{"formula": "amorphous oxide with a metal composition of In:Ga:Zn = 5:1:6", "case": "Ga atom (bonded to 4 O; 2.68 Å from the defect) at interstitial H (charge -1; as a hydroxyl; nearest metals Zn at 2.4 Å, Zn at 2.5 Å, Zn at 2.5 Å, Ga at 2.7 Å and In at 2.8 Å)", "xc": "DFT-r2SCAN", "remark": "not checked against measurements; a learned potential made the glass; it may ionize in a larger cell; metals trap two of the electrons, and in HSE06 such forms are almost never as stable as charge +1; includes a lasting rearrangement of the glass; without the cell's charged background, about 0.2 eV higher per unit of positive charge; with the core hole its sign may differ", "initial-state Ga 1s binding energy relative to the average for gallium in the defect-free film [eV]": 0.11, "Ga 1s binding energy shift in the initial-state approximation, relative to the same atom without the defect [eV]": 0.28}
{"formula": "amorphous oxide with a metal composition of In:Ga:Zn = 1:1:4", "case": "Ga atom (neighbours O at 1.80, 1.85, 1.85 and 1.85 Å; nearest metal Zn at 2.90 Å), quenched structure 1, no defects", "xc": "DFT-r2SCAN", "remark": "not checked against measurements; a learned potential made the glass", "initial-state Ga 1s binding energy relative to the average for gallium in the defect-free film [eV]": -0.11}